Simulation summary

When tetragonal ordered Sc0.5In0.5N (P-4m2) (+1.5% uniaxial deformation along [001]) is calculated with r2SCAN meta-GGA, the energy difference ΔE with respect to the unstrained lattice is 0.777 meV/atom and the σ (uniaxial, tension positive) is 1.195 GPa. We ran PET-MAD-S 1.6 (machine-learned potential) on LaIrAs (I41md) (-2% biaxial strain in the (100) plane) and found that its energy difference ΔE with respect to the unstrained lattice is 9.666 meV/atom and its average in-plane stress (σ_xx + σ_yy)/2 (tensile > 0) is -3.671 GPa. We ran DFT-LDA on rhombohedral As2SSe2 (R-3m) ((0001)-plane biaxial strain: -0.75%) and found that its energy difference ΔE with respect to the unstrained lattice is 1.025 meV/atom and its average in-plane stress (σ_xx + σ_yy)/2 (tensile > 0) is -1.066 GPa. We ran DFT (PBEsol) on tetragonal Cu2GaBS4 (I-4) (uniaxial strain ∥ [100]: +4.5%, transverse dimensions constant) and found that its energy difference ΔE with respect to the unstrained lattice is 14.04 meV/atom and its σ (uniaxial, tension positive) is 6.109 GPa. We ran r2SCAN meta-GGA on tetragonal Ti4RuPd (P4/mmm) ((001)-plane biaxial strain: -1%) and found that its energy difference ΔE with respect to the unstrained lattice is 2.897 meV/atom and its average in-plane stress (σ_xx + σ_yy)/2 (tensile > 0) is -2.749 GPa. When elpasolite-type Cs2NaAlF6 ((001)-plane biaxial strain: -1%) is calculated with DFT (PBEsol), the energy difference ΔE with respect to the unstrained lattice is 0.469 meV/atom and the average in-plane stress (σ_xx + σ_yy)/2 (tensile > 0) is -0.482 GPa. When trigonal In3Ga3P4Sb2 (P3m1) (applied [11-20]–[1-100] shear of +1.5%) is calculated with PET-OMat-S (machine-learned potential), the energy difference ΔE with respect to the unstrained lattice is 0.538 meV/atom and the shear stress is 0.429 GPa. We ran r2SCAN meta-GGA on trigonal ordered AlAs0.25Sb0.75 (P3m1) (+3% uniaxial deformation along [0001]) and found that its energy difference ΔE with respect to the unstrained lattice is 8.911 meV/atom and its σ (uniaxial, tension positive) is 3.395 GPa. We ran PBEsol+D3(BJ) on tetragonal ordered Ga0.5Al0.5N (P4/mmm) ((100)-plane biaxial strain: +1%) and found that its energy difference ΔE with respect to the unstrained lattice is 3.259 meV/atom and its average in-plane stress (σ_xx + σ_yy)/2 (tensile > 0) is 6.110 GPa. When tetragonal Ba2ZnTe2F2 (P-4m2) (applied [001]–[100] shear of +1.12%) is calculated with DFT (PBEsol), the energy difference ΔE with respect to the unstrained lattice is 0.308 meV/atom and the shear stress is 0.342 GPa. When CrB-type YGe (Cmcm) (-3.6% uniaxial strain along [100]) is calculated with HSE06 hybrid DFT (remark: doubtful), the energy difference ΔE with respect to the unstrained lattice is 11.55 meV/atom. We ran DFT (PBEsol) on trigonal Ga3AlAs2Sb2 (P3m1) ((11-20)-plane biaxial strain: -3%) and found that its energy difference ΔE with respect to the unstrained lattice is 17.37 meV/atom and its average in-plane stress (σ_xx + σ_yy)/2 (tensile > 0) is -3.695 GPa.